* substitutional Si on the C site near the SiO2/4H-SiC(1-100) interface, on the 4H-SiC side, 5.6 Å from interface 2, site with 4 Si nearest neighbors: HISS (remark: one site in one model; one charge is only metastable; the same calculation in HSE06 missed its lab check) transition level above valence band of 4H-SiC (+2/+1) -0.14 eV